wurtzite AlN (P63mc), Si on Al's site, charge +1, no free-carrier scattering, 1e20 defects/cm³, averaged over directions / HSE06 (partly with r²SCAN force constants) + T-matrix and Boltzmann transport (remark: the same calculation in r2SCAN missed its lab check on dopants that give free carriers; the defect's scattering is probably a little low) / phononic thermal conductivity k_ph at 200 K: 590 W/m-K / phononic thermal conductivity k_ph at 400 K: 203 W/m-K / phononic thermal conductivity k_ph at 600 K: 123 W/m-K
amorphous In-Ga-Zn oxide (In:Ga:Zn = 3:1:2), In atom (bonded to 5 O; to 6 O without the defect; 2.65 Å from the defect) at an O vacancy (charge +2; the missing O was bonded to 1 In, 1 Ga and 2 Zn; nearest metals Zn at 2.3 Å, In at 2.7 Å, Zn at 2.7 Å, Ga at 2.9 Å and Ga at 3.3 Å) / r²SCAN (remark: not checked against measurements; a learned potential made the glass; without the cell's charged background, about 0.2 eV higher per unit of positive charge; with the core hole its sign may differ) / initial-state In 1s binding energy relative to the average for indium in the defect-free film: 0.35 eV / initial-state chemical shift of the In 1s XPS binding energy from the same atom's defect-free value: 0.14 eV
polar orthorhombic (Pca21) ZrO2 with Ge on 6.25% of the cation sites, stress-free, one quasi-random Zr30Ge2O64 cell, uniform polarization reversal through the tetragonal structure / r²SCAN (remark: the same calculation in r2SCAN+rVV10 missed its lab check; real films switch at far lower fields) / homogeneous-switching coercive field from the path's steepest slope, forward: 8.6 MV/cm / intrinsic coercive field for backward switching, from the steepest slope of the energy path: 6.9 MV/cm
sublimation 1/3 Al3(OMe)3Cl6(s) → AlCCl2H3O(g), molecular crystal, sp. gr. P21/c, Z(primitive) = 4 / r²SCAN-D4//rev-vdW-DF2 (remark: the same calculation in rev-vdW-DF2 missed its lab check on differences between like compounds) / E_sub (no ZPE or thermal corrections): 205.8 kJ/mol / latent heat of sublimation at 298 K: 199.4 kJ/mol
SiHN(C(CH3)(NCH(CH3)2))(CH(CH3)2) adsorbed on Ni-terminated δ-Ni2Si(100) (axes b < a < c) / r²SCAN+rVV10//rev-vdW-DF2 (remark: the same calculation in rev-vdW-DF2 missed its lab check) / reaction energy of formation from gaseous CH4, NH3, SiH4 and H2: 4.36 eV
cubic elemental silicon (Si) (#227), lanthanum interstitial at the 90° Shockley partial, Burgers vector 1/6⟨112⟩, line along ⟨110⟩, glide plane (111), core structure: glide set, with the double-period reconstruction, one defect per 15.4 Å of line / r²SCAN (remark: not checked against measurements) / charge transition level ε(+2/+1) at the dislocation core, relative to the bulk VBM: 0.22 eV / ε(+1/0) − E_VBM in the bulk: 0.43 eV / ε(0/-1) − E_VBM in the bulk: 0.70 eV
the second transition state in the aqueous cleavage of the Si-O bond of Si(OH)3-OSiH3 (a cluster model of SiO2) by F⁻, 6 further explicit waters, etchant at 1 mol/L, associative path; at this point: Si-O breaks / B3LYP-D4/C-PCM / silicon–oxygen separation along the bond to the leaving group: 2.294 Å / magnitude of the imaginary wavenumber: 178 1/cm
gas-phase dissociation W(NtBu)2(NMe2)2 → W(NtBu)2(NMe2) + NMe2 / PBE0-D3(BJ)//ωB97X-D3(BJ) (remark: not checked against measurements) / BDE(0 K): 3.62 eV
bare TiN (100) substrate, Si atom (bonded to 4 H, and to N of the surface) of intact adsorbed SiH4, surface coverage 0.86 nm⁻² / RPBE ΔSCF on r²SCAN+rVV10 geometries (remark: its lab check passed, but had no case like this) / E_B(Si 2p3/2) (E_F = 0, calibrated to one experimental line): 101.36 eV
amorphous Co35Al65, melt-quenched / GGA-PBEsol (remark: a learned potential made the glass) / smallest distance between two cobalt atoms: 2.25 Å / shortest d(Co–Al): 2.23 Å / smallest distance between two aluminum atoms: 2.45 Å
gas-phase dissociative electron attachment e⁻ + Ti(C5Me5)(OMe)3 → Ti(OMe)3 + C5Me5⁻ / PBE0-D3(BJ)//ωB97X-D3(BJ) (remark: not checked against measurements) / thermochemical threshold at 0 K: 1.62 eV
gallium(III) arsenide (GaAs), Sc atom occupying a Ga lattice site (ScGa) / DD-RSH-CAM / sole stable charge state: 0.00 e
4-atom Pd cluster on the W(110) surface, unreacted on the surface / RPBE (remark: the same calculation in r2SCAN+rVV10 missed its lab check) / energy of the heaped or upright form less the flat-lying form: 1.98 eV
(2×1)-O/Mo(110) with 1/2 ML of O at 3-fold sites, reaction Ru(dmbd)(CO)3 → C9H9O3Ru* + H* (by C-H scission, on the surface's metal atoms; Ru(dmbd)(CO)3 = tricarbonyl(2,3-dimethylbutadiene)ruthenium), 1.12 nm² of surface per supercell / optB88-vdW//r²SCAN+rVV10 (remark: r2SCAN+rVV10 missed its lab check on barriers) / transition-state energy referenced to the reactants at infinite separation: -0.12 eV
the gas-phase reaction HfCp2Cl2 + Si(NH2)4 → Hf(NHSi(NH2)3)CpCl2 + CpH, second reactant: a molecular model of an amino group; surface modeled: silicon nitride / transition-state theory with Eckart tunneling on ωB97M-V//ωB97X-D3(BJ) (remark: not checked against measurements; another of the model's groups binds in the highest saddle, which may lie too low) / common logarithm of the high-pressure limiting rate coefficient in cm³ molecule⁻¹ s⁻¹ at 100 °C: -26.3 / common logarithm of the high-pressure limiting rate coefficient in cm³ molecule⁻¹ s⁻¹ at 200 °C: -24.3 / common logarithm of the high-pressure limiting rate coefficient in cm³ molecule⁻¹ s⁻¹ at 300 °C: -22.9 / common logarithm of the high-pressure limiting rate coefficient in cm³ molecule⁻¹ s⁻¹ at 400 °C: -21.9
EtOH adsorbed on bare monoclinic ZrO2(-111), intact molecule, surface coverage 0.75 nm^-2 / RPA+rSE@PBEsol//r²SCAN+rVV10 (remark: not checked against measurements) / binding energy to the surface (negative if bound): -1.48 eV
organosilicate glass (SiCOH) with one methyl group to three Si (modelled as Si30C10O55H30), reaction Si-O + H2 → Si-H + H-O of one molecule with one Si-O bond, at one 1.62 Å bond picked for a low transition state, with the attacked Si bonded to 4 O, and the leaving O to 2 Si at an angle of 122° to the bond / PBE0-D3(BJ) on r²SCAN+rVV10 geometries (remark: barely checked against measurements; the glass is a bond-switching model; probably about 0.2 eV too low, to judge by coupled cluster on molecules) / energy of the transition state with respect to the separated reactants (free molecule and glass): 2.05 eV / transition-state energy above the molecule's lowest state beside the bond: 2.17 eV
β-trisilicon tetranitride, missing N atom neighboring a Si antisite on the N site (VN–SiN), charge +2, on the N site with 3 Si at 1.73 to 1.74 Å and the N site with 3 Si at 1.73 Å, atom: Si with 4 N at 1.68 to 1.94 Å, 2.6 Å from the defect / PBEsol ΔSCF on r²SCAN geometries (remark: such values missed their lab check; the frozen core may make Si's shifts 10 to 20% too large) / ΔE_B(Si 2p) relative to the perfect crystal: 1.27 eV
reaction Ir(EtCp)(cod)* → Ir(cyclo[C(CHCH3)CHCHCHCH])(cod)* + H* on Ir(111), cod: 1,5-cyclooctadiene / r²SCAN+rVV10//rev-vdW-DF2 (remark: this method puts whole depositions too far uphill) / energy of reaction with all species adsorbed separately: -3.35 eV
YAG (Y3Al5O12) (Ia-3d), N on O's site / r²SCAN with HSE06 band edges (remark: this method missed its lab check on levels) / zero-phonon line for electron capture in charge state 0: 3.41 eV / d_FC (electron capture, initial charge state 0): 1.26 eV / ⟨ħω⟩ (e⁻ capture, initial q = 0): 67 meV / lower limit on the Huang–Rhys factor for electron capture by a center of charge 0: 18.7 / classical ΔE_b for nonradiative electron capture at charge 0: 0.92 eV / spectral width of the emission at room temperature (e⁻ capture, initial q = 0): 0.74 eV
gas-phase reaction WF3 → WF2 + F / CCSD(T)//PBE0-D3(BJ) (remark: spin-orbit coupling is treated only roughly; a ground state's spin is unsure) / DH_298 (bond dissociation enthalpy): 519.7 kJ/mol
Si-H bond cleavage in Si(OSiH3)3-H (cluster model of Si native oxide) by aqueous H2F3⁻, explicit solvation by 3 further H2O, 1 mol dm⁻³ etchant, by an associative mechanism / r²SCAN-D4/SMD//B3LYP-D4 (remark: this method missed its lab check; B3LYP-D4 and ωB97M-V disagree, so the saddle may be misplaced) / maximum Gibbs energy rise from the reactants or any minimum to a later transition state at 25 °C: 67.1 kJ/mol / log10 of the Eyring rate constant per bond (s⁻¹) at 25 °C and 1 M etchant: 1.0
gas-phase dissociative electron attachment e⁻ + Hhfac → CF3CCHC(O)CF3⁻ + OH, parent molecule: hexafluoroacetylacetone (enol) / r²SCAN-D4//ωB97X-D3(BJ) (remark: not checked against measurements) / thermochemical threshold at 0 K: 2.21 eV
gaseous PbOF, name: fluorooxolead / CCSD(T)//ωB97X-D3(BJ) (remark: not checked against measurements) / vertical ionisation energy (VIE): 10.62 eV / vertical electron affinity: 2.76 eV / adiabatic electron affinity: 3.04 eV / first VDE of the corresponding monoanion: 3.42 eV